Computed values

When ZrI2 (space group R3m) is calculated with diffusion Monte Carlo on cohesion (with LDA's fixed nodes), the atomisation energy per atom calculated with diffusion QMC is 3.97 eV atom⁻¹.

When Be4MgCN2 (space group R-3m) is calculated with diffusion Monte Carlo on cohesion (with LDA's fixed nodes), the atomisation energy per atom calculated with diffusion QMC is 4.86 eV atom⁻¹.

We ran diffusion Monte Carlo on cohesion (with LDA's fixed nodes) on cubic antiperovskite Mg3SbN and found that its atomisation energy per atom calculated with diffusion QMC is 3.10 eV atom⁻¹.

When KHI2 (space group I4/mcm) is calculated with diffusion Monte Carlo on cohesion (with LDA's fixed nodes), the atomisation energy per atom calculated with diffusion QMC is 2.31 eV atom⁻¹.